Calculated properties

1. cubic MgCu4Bi intermetallic (space group F-43m, cubic), manganese substituting for copper, 1 in 16: r2SCAN (remark: doubtful) substitution energy 0.14 eV
2. cubic rhodium gallium antimonide RhGaSb (1 1 0) surface (space group F-43m, cubic), 10.8 Å film: r²SCAN+rVV10 vacuum work function 4.75 eV
3. monoclinic copper tungsten oxide Cu2WO5 (space group C2/m, monoclinic), sulfur substituting for oxygen (4-fold site), 1 in 20: PBEsol density of states N(E) averaged over approximately EF ± 0.4 eV 0.343 states/eV per atom, spin polarization near the Fermi level -4.83 %, net magnetic moment of the simulation cell (spin only) 0.235 μ_B, largest atomic spin magnetic moment 0.466 μ_B
4. tetragonal cesium zinc tin telluride Cs2ZnSnTe4 (space group I-42m, tetragonal): PET-MAD-S 1.6 (machine-learned potential) second-order elastic constant C44 9.08 GPa, Voigt-Reuss-Hill Poisson ratio ν_VRH 0.262, polycrystalline P-wave velocity 2.489 km/s, shear sound speed (polycrystalline) 1.413 km/s, ΘD (elastic) 138.3 K
5. tetragonal silver mercury aluminum selenide AgHg2AlSe4 (1 0 0) surface (space group I-42m, tetragonal), 15.0 Å film: rMS-RPBEl ionization potential (IP) 5.87 eV
6. orthorhombic titanium ruthenium silicide TiRuSi (0 1 0) surface (space group Pnma, orthorhombic), 3.9 Å film: mTASK calculated band gap 0.00 eV
7. tetragonal Cr5Al intermetallic (space group P4/mmm, tetragonal), (1 0 1) face, 8.2 Å film: PBEsol (remark: doubtful) total magnetic moment per atom 0.39 Bohr magnetons per atom
8. monoclinic GaSi3C3N (space group Pm, monoclinic), neutral missing gallium atom, 32-atom cell: r²SCAN+rVV10 net magnetic moment of the simulation cell (spin only) 2.959 μ_B, largest atomic spin magnetic moment 0.412 μ_B